Formula & System & Method & Remark & Minimum Ru–Al bond length [angstrom] & Maximum bond distance r$_{max}$(Ru–Al) [angstrom] & Minimum Ru–Ru bond length [angstrom] & Maximum Ru–Ru bond length [angstrom] & Ru(surface)-O(adsorbate) bond distance [angstrom] \\
\hline
clean RuAl(110) surface & surface Ru atom (bonded to 6 Al and 4 Ru, and to O of the adsorbate; level with the adsorbate-free surface's top heavy atom) beside intact adsorbed Si(OEt)4, adsorbed at a surface density of 1.00 × 10¹⁴ per cm² & r2SCAN+rVV10 & at best metastable, as a reacted form is lower & 2.55 & 2.63 & 2.92 & 3.10 & 2.23 \\